cubic AlSb(110)/orthorhombic GeS(100) by r2SCAN+rVV10 with HSE06 band edges → E_v(AlSb) - E_v(GeS) 0.734 eV, E_c(AlSb) - E_c(GeS) 0.599 eV
orthorhombic GdScO3(100)/cubic DyNiSb(110) by r2SCAN+rVV10 with HSE06 band edges (remark: 4f levels left out) → E_v(GdScO3) - E_v(DyNiSb) -4.26 eV, E_c(GdScO3) - E_c(DyNiSb) 1.59 eV
cubic YAg(100)/cubic RuS2(100) interface by r2SCAN+rVV10 (remark: this method failed a lab check: work of separation) → work of separation 3.40 J m-2
cubic VTc(100) contact on monoclinic As2Te3(001) by r2SCAN+rVV10 with HSE06 band edges (remark: this method failed a lab check: a barrier's change between two metals on one substrate) → n-type barrier height 0.148 eV, p-type barrier height 0.518 eV